Computed values

[DFT (r2SCAN)] cubic BaSnO3, titanium-on-barium substitution, 1 in 7 (remark: doubtful: the result may have an error that comes from the set-up or the analysis): average of the 12 shortest interatomic distances from the doping site = 2.787 Å